According to r2SCAN+rVV10, orthorhombic YGaS₃ (space group Ama2, No. 40) has an electron effective mass along [100] of 0.26 m₀ and a m_e* along c of 0.98 m₀.

At the r2SCAN+U level, tetragonal NiCoGaO₄ (space group P4₁22, No. 91) shows a mean net atomic charge of Ni from Bader analysis of 1.33 e, a mean net atomic charge of Co from Bader analysis of 1.55 e, a mean net atomic charge of Ga from Bader analysis of 1.92 e and a mean net atomic charge of O from Bader analysis of -1.20 e.

At the r2SCAN level, Ca2Rh2InSn3 (space group Cm) shows a minimum Rh–Sn interatomic distance of 2.70 Å, a minimum Rh–In interatomic distance of 2.76 Å and a minimum Ca–Rh interatomic distance of 2.98 Å.

At the r2SCAN+rVV10 shifted to the HSE06 gap level, monoclinic C₁₄H₁₄CoN₈O₂ (space group P2₁/c, No. 14) shows a calculated onset energy in excess of the band gap E_g of 0.08 eV, an E_onset (direct absorption, α = 10/μm) of 3.17 eV, a coefficient of direct absorption for 589 nm light of 0.00 per μm and a theoretical maximum power conversion efficiency of a 0.5 μm thick solar cell from direct absorption of 7.6 %.

According to r2SCAN, monoclinic W₃Al₄Ge₂ (space group C2, No. 5) has a density of states at the Fermi level with spin-orbit coupling of 0.29 per eV per atom.

According to r2SCAN, monoclinic Hf₂RhAu₆ (space group C2/m, No. 12) has a minimum Hf–Rh interatomic distance of 2.72 Å, a nearest-neighbour Au–Au distance of 2.78 Å and a minimum Hf–Au interatomic distance of 2.83 Å.

According to r2SCAN+U shifted to the HSE06 gap, orthorhombic RbEuMnO₃ (space group Cmcm, No. 63) has a n_∞ of 2.09, a high-frequency dielectric constant ε_∞ of 4.35, an optical birefringence (λ → ∞) of 0.598, a double refraction for 589 nm light of 1.676, an E_onset (direct absorption, α = 1/μm) of 1.74 eV and a calculated onset energy in excess of the band gap E_g of 0.00 eV.

At the r2SCAN level, tetragonal Ca₂Rh₅Ga₂Si (space group P4/mbm, No. 127) shows a mean net atomic charge of Ca from Bader analysis of 1.33 e, a mean net atomic charge of Rh from Bader analysis of -0.76 e, a mean net atomic charge of Ga from Bader analysis of 0.28 e and a mean net atomic charge of Si from Bader analysis of 0.60 e.

According to r2SCAN + spin-orbit coupling, Cs3Pb2P7O21 (space group P-1) has a valence-band spin splitting of 0.00 meV, a spin-splitting coefficient α_VB of 0.00 eV Å, a magnitude of the conduction-band spin splitting of 0.00 meV and a linear spin-splitting coefficient of the conduction band of 0.00 eV Å.

According to r2SCAN, monoclinic Na₂Np₂VS₆ (space group C2/m, No. 12) has a hole eff. mass (17° from [101̄]) of 6.4 m₀, a hole effective mass along [010] of 6.5 m₀ and a hole eff. mass (14° from [101]) of 12 m₀.

At the r2SCAN level, orthorhombic Sr₆GaAl₂ (space group Immm, No. 71) shows an average volume per atom of 38 Å³ per atom.

At the r2SCAN+U level, triclinic Cu₂CoF₆ (space group P1̄, No. 2) shows a convex hull distance ΔE_hull of 87 meV per atom and a density ρ of 4.75 g/cc.

According to r2SCAN, cubic MnFeCoSb (space group F4̄3m, No. 216) has an absorptive part of the interband relative permittivity at 0.5 eV of 30, an absorptive part of the interband relative permittivity at 0.75 eV of 17, an absorptive part of the interband relative permittivity at 1 eV of 14, an absorptive part of the interband relative permittivity at 1.25 eV of 10, an absorptive part of the interband relative permittivity at 1.5 eV of 9.2 and an absorptive part of the interband relative permittivity at 2 eV of 13.

According to r2SCAN, tetragonal La₂TiPt₄Ga₃ (space group P4̄m2, No. 115) has a modulus of the Ti atomic spin moment with SO coupling of 0.61 μ_B and a net μ_spin (SOC) of 0.00 μB per formula unit.

According to r2SCAN, monoclinic RbCeO(AsO₄) (space group C2/c, No. 15) has an enthalpy of formation of -2.4 eV atom⁻¹.

According to r2SCAN, monoclinic WRh₄Ir₂ (space group C2/m, No. 12) has an absorptive part of the interband relative permittivity at 3 eV of 24 and an absorptive part of the interband relative permittivity at 5 eV of 6.6.

According to r2SCAN, Ca2Ni3CuSb4 (space group P-4m2) has an enthalpy of formation of -0.5 eV atom⁻¹.

According to r2SCAN, hexagonal BaPd₃Pt₂ (space group P6/mmm, No. 191) (remark: metallic, and in good metals electrons carry most of the heat) has a B/G ratio of 2.72, a longitudinal elastic wave velocity (v_l) of 3.96 km/s, a shear wave velocity of 1.97 km/s, a mean acoustic wave velocity of 2.21 km/s, a θ_D of 244 K and a minimum lattice thermal conductivity κ_min of 0.61 W/m-K.

According to r2SCAN, hexagonal CeReH₉ (space group P6₃/mmc, No. 194) has a resistivity–mean free path product along the worst axis of 182 ×10⁻¹⁶ Ω m² and a spin polarization of the current of -27 %.

According to r2SCAN+rVV10, tetragonal Tl₂AgAsCl₆ (space group I4/m, No. 87) has a Tl-site V_zz of -5.61 ×10²¹ V/m², a thallium electric field gradient (EFG) asymmetry parameter of 0.00, an Ag-site V_zz of 2.15 ×10²¹ V/m², a silver electric field gradient (EFG) asymmetry parameter of 0.00, an As-site V_zz of -0.25 ×10²¹ V/m² and an arsenic electric field gradient (EFG) asymmetry parameter of 0.01.

At the r2SCAN level, orthorhombic Ni₅Ga₃ (space group Cmmm, No. 65) shows an elastic constant C44 of 88.0 GPa, an elastic constant C55 of 98.5 GPa and an elastic constant C66 of 111 GPa.

According to r2SCAN, tetragonal Ag₃Au₁₂Zn (space group P4/mmm, No. 123) has a reflectance at a wavelength of 450 nm of 41 %, a reflectance at a wavelength of 550 nm of 76 %, a reflectance at a wavelength of 633 nm of 90 % and a reflectance at a wavelength of 650 nm of 91 %.

At the r2SCAN shifted to the HSE06 gap level, CuSiF6 (space group P-1) shows an E_onset (direct absorption, α = 1/μm) of 4.82 eV, a calculated onset energy in excess of the band gap E_g of 0.02 eV, an E_onset (direct absorption, α = 10/μm) of 7.13 eV, a coefficient of direct absorption for 589 nm light of 0.00 per μm and a theoretical maximum power conversion efficiency of a 0.5 μm thick solar cell from direct absorption of 0.0 %.

According to r2SCAN+rVV10, rhombohedral Ba₄N₂ICl (space group R3̄m, No. 166) has a minimum Ba–N interatomic distance of 2.79 Å, a minimum Ba–Cl interatomic distance of 3.31 Å and a minimum Ba–I interatomic distance of 3.62 Å.

According to r2SCAN, monoclinic BaCaSiO₄ (space group P2₁/m, No. 11) has an elastic constant C11 of 120 GPa, an elastic constant C12 of 32.2 GPa, an elastic constant C13 of 59.2 GPa, an elastic constant C22 of 104 GPa, an elastic constant C23 of 42.6 GPa and an elastic constant C33 of 170 GPa.

According to r2SCAN+rVV10, monoclinic C₄H₄CdN₆S₄ (space group C2/c, No. 15) has an enthalpy of formation of 0.0 eV atom⁻¹.

According to r2SCAN, tetragonal Co₃MnN₄ (space group I4̄2m, No. 121) has a Drude plasma energy ħΩ_p of 2.44 eV, a root mean square (RMS) electron velocity on the Fermi surface of 2.74 ×10⁵ m/s, a resistivity–mean free path product (ρλ) of 24.3 ×10⁻¹⁶ Ω m², a lowest Drude plasma frequency of 2.27 eV, a largest principal plasma frequency of 2.52 eV and a figure of merit ρλ along the optimal transport axis of 23.4 ×10⁻¹⁶ Ω m².

At the r2SCAN level, monoclinic Sn(SO₃)₂ (space group P2₁/c, No. 14) shows a density ρ of 3.59 g/cc.

At the r2SCAN level, orthorhombic Sr₂RhPt (space group Amm2, No. 38) shows a 4d orbital population per Rh atom (occupied states) of 8.8, a centroid of the occupied Rh 4d PDOS (E_F = 0) of -1.75 eV, a 5d orbital population per Pt atom (occupied states) of 9.3 and a centroid of the occupied Pt 5d PDOS (E_F = 0) of -3.06 eV.

At the r2SCAN+U+rVV10 level, TlCrVCl6 (space group P-31c) shows a m_e* of 4.70 m₀.

According to r2SCAN+U, triclinic MnP₄O₁₁ (space group P1̄, No. 2) has a total magnetic moment per atom of 0.0 μ_B/atom.

According to r2SCAN, YNi3Cu2 (space group P6/mmm) has a Drude plasma energy ħΩ_p of 3.88 eV, a root mean square (RMS) electron velocity on the Fermi surface of 3.43 ×10⁵ m/s, a resistivity–mean free path product (ρλ) of 12.0 ×10⁻¹⁶ Ω m², a lowest Drude plasma frequency of 3.53 eV, a largest principal plasma frequency of 4.51 eV and a figure of merit ρλ along the optimal transport axis of 10.5 ×10⁻¹⁶ Ω m².